We ran r2SCAN + spin-orbit coupling on S₃Ti [Cmcm] (remark: The undoped crystal's own electrons and holes change the coefficient by 10 μV/K or more up to 10¹⁹ per cm³ at 600 K and up to 10¹⁹ at 900 K, and the second set's often at heavier doping and lower temperature too. Those values hang on the gap, and on giving electrons and holes the same relaxation time. r2SCAN usually makes a gap too narrow. HSE06 gives these bands a gap of 1.00 eV) and found that its intrinsic Seebeck coefficient at 300 K is 72 μV/K, its intrinsic Seebeck coefficient at 600 K is 32 μV/K and its intrinsic Seebeck coefficient at 900 K is 22 μV/K.
We ran HSE06 + spin-orbit coupling on valence-band holes in Cs₂F₇Pa [C2/c] (remark: The holes are so heavy that they may hop rather than move in bands, which the calculation assumes) and found that its thermoelectric power (TEP) at 300 K with doping of 1e+18 per cubic centimetre is 746 μV/K, its thermoelectric power (TEP) at 300 K with doping of 1e+19 per cubic centimetre is 548 μV/K, its thermoelectric power (TEP) at 300 K with doping of 1e+20 per cubic centimetre is 349 μV/K and its thermoelectric power (TEP) at 300 K with doping of 1e+21 per cubic centimetre is 148 μV/K.
We ran r2SCAN+U on Ba₂Cr₇Ga₂O₂₂Sn₂Zn₂ [P3̄m1] (T = 300 K) and found that its upper cut-off frequency enclosing 50% of the integrated spectral thermal conductivity κ(ω) is 64 1/cm and its upper cut-off frequency enclosing 90% of the integrated spectral thermal conductivity κ(ω) is 273 1/cm.
We ran r²SCAN on Al₂S₆Zn₃ [R3] and found that its per-axis rms displacement of Zn atoms from equilibrium at 298 K is 0.108 Å, its per-axis rms displacement of Al atoms from equilibrium at 298 K is 0.095 Å and its per-axis rms displacement of S atoms from equilibrium at 298 K is 0.097 Å.
When TiSi [Cmcm] is calculated with r²SCAN (remark: without LO-TO splitting), the top zone-centre optical mode is 461 1/cm.
When anti-CdI2-type CTa₂ is calculated with PBEsol + spin-orbit coupling, the electron–phonon coupling constant λ is 0.16, the partial λ of the lowest three phonon branches relative to λ_tot is 49 %, the SC transition temperature (Tc) is 0.00 K, the anisotropic superconducting transition temperature is 0.00 K, the phonon-enhanced Sommerfeld coefficient is 1.7 mJ/(K² mol of formula units) and the D(EF) including both spins is 0.21 per eV per atom. When it is measured, the superconducting temperature is 3.26 K.
When GaO₆TeY [P3̄1c] (T = 600 K) is calculated with r²SCAN, the frequency below which phonons contribute 50% of κL in 100 nm grains is 87 1/cm and the frequency below which phonons contribute 90% of κL in 100 nm grains is 232 1/cm.
When valence-band holes in BaO₁₁Ti₅ [P2₁/c] is calculated with r2SCAN + spin-orbit coupling, the thermoelectric power (TEP) at 900 K with doping of 1e+18 per cubic centimetre is 786 μV/K, the thermoelectric power (TEP) at 900 K with doping of 1e+19 per cubic centimetre is 588 μV/K, the thermoelectric power (TEP) at 900 K with doping of 1e+20 per cubic centimetre is 390 μV/K and the thermoelectric power (TEP) at 900 K with doping of 1e+21 per cubic centimetre is 196 μV/K.